First-principles data

## the reaction CH3OH* → CH3* + OH* on Ru(0001) precovered with 1.9 (MeCp) per nm², 1.59 nm² cell
harmonic transition-state theory on rev-vdW-DF2 results
remark: this method missed its lab check on clean surfaces' barriers
decadic logarithm of the forward rate coefficient in s⁻¹ at 200 °C: -0.8
decadic logarithm of the forward rate coefficient in s⁻¹ at 300 °C: 1.7
decadic logarithm of the forward rate coefficient in s⁻¹ at 400 °C: 3.4
log10 of the reverse reaction rate per site in s⁻¹ at unit coverages and 300 °C: -7.2
log10 of the unblocked reaction probability per gas-surface encounter at 300 °C (no blocking by the layer): -9.6

## CH2N* dissociation to CH2* + N* on the CoSi2(110) surface exposing both Co and Si
harmonic transition-state theory on rev-vdW-DF2 results
remark: this method missed its lab check on barriers
decadic logarithm of the forward rate coefficient in s⁻¹ at 200 °C: -0.4
decadic logarithm of the forward rate coefficient in s⁻¹ at 300 °C: 1.9
decadic logarithm of the forward rate coefficient in s⁻¹ at 400 °C: 3.5
log10 of the reverse reaction rate per site in s⁻¹ at unit coverages and 300 °C: 0.0